We ran ωB97X-D3(BJ) on gaseous MoCl5(OH) (name: pentachloro(hydroxo)molybdenum) and found that its maximum Cl-Mo-O angle is 162 °.
We ran ωB97X-D3(BJ) on gaseous MoCl4(OEt) (name: tetrachloro(ethoxo)molybdenum) and found that its maximum Cl-Mo-O angle is 120 °.